Simulation summary

compound	symmetry	system	functional	remark	surface energy [J/m²]
yttrium monosilicide	Fm-3m	(210)-oriented surface	r2SCAN+rVV10	perhaps lowered by a distortion	0.75
I6PdRb8	Pm-3m	(110)-oriented surface	r2SCAN+rVV10	-	0.20
AcCoSi3	I4mm	(100)-oriented surface, without spin polarization	DFT-r2SCAN	-	1.15
LiPt2Ti	Fm-3m	(221)-oriented surface	DFT-PBEsol	-	1.65
Ba2InSb2F	P212121	(110) surface	r2SCAN+rVV10	-	0.67
NNi5	Cmmm	(010)-oriented surface	DFT-r2SCAN	-	0.71
Al2Ca4O11Si2	C2	(31-1)-oriented surface	DFT-r2SCAN	-	1.27
ScZr7Al6	P-6m2	(11-24) surface	DFT-r2SCAN	-	1.96